Simulation summary

formula; symmetry; method; energy of formation [eV/atom]
TiSbO₂; C222₁; r²SCAN+U+rVV10; -2.4
Cs₃Ge₈Bi; Imm2; r²SCANh; -0.1